DFT results

When the fcc Cu Σ5(210)[001] symmetric tilt grain boundary with substitutional Se (one Se atom per 0.14 nm² of boundary, pulled along its normal at 0 K with the lateral lattice held, 30-site bicrystal 3.6 Å across at its narrowest with boundaries 12 Å apart, strain counted from the clean bicrystal's length, tension positive) is calculated with DFT (r2SCAN) (remark: a rearranged structure's, as it has already given way in part), the stress along the loading direction at 12% strain is 6.9 GPa, the stress along the loading direction at 15% strain is 9.8 GPa, the stress along the loading direction at 18% strain is 12.0 GPa, the stress along the loading direction at 21% strain is 14.0 GPa and the stress along the loading direction at 21.75% strain is 14.5 GPa.